Simulation summary

r2SCAN+rVV10 run on KBiTc2O6 (No. 31) finished: compression modulus = 155 GPa
DFT (r2SCAN) run on LaCr3Sn (No. 129) finished: site magnetic moment (max.) = 3.13 Bohr magnetons, μ0M = 0.34 T, absolute DOS spin polarization at EF = 26 %